Simulation summary

compound & case & method & remark & core-level Mo 3d5/2 binding energy (from the Fermi level, calibrated to one measured line) [eV] & core-level Mo 3d5/2 binding-energy shift (relative to the substrate's own line) [eV] \\
\hline
pristine Mo(110) & surface Mo atom (bonded to 10 Mo, and to Ga of the adsorbate; 0.1 Å below the adsorbate-free surface's top heavy atom; one of 3 alike) beside reacted GaEt3 (split into C4H10Ga (on Mo) and C2H5 (on Mo)), adsorbed at an areal density of 0.89/nm² & RPBE ΔSCF on r²SCAN+rVV10 geometries & its lab check passed, but had no case like this; other products may be lower & 227.55 & -0.35 \\